Computed values

PBEsol gives a 4-atom Bi cluster on Si(111), with one CH3 on each top Si atom (lowest form found, unreacted with the surface) (remark: the same calculation in r2SCAN+rVV10 missed its lab check) a per-atom dissociation energy of the supported cluster into isolated adatoms of 2.38 eV, a detachment energy of one atom to an isolated adatom of 4.01 eV, an average binding energy per atom of the supported cluster, free-atom reference (positive = bound) of 2.43 eV and a reaction energy for dissociation into adsorbed fragments of 2 and 2 atoms of 3.42 eV.